orthorhombic Zr₃NbTi₄Si₈ (No. 25); PET-OMat-S (machine-learned potential); volume: 16.3 A^3/atom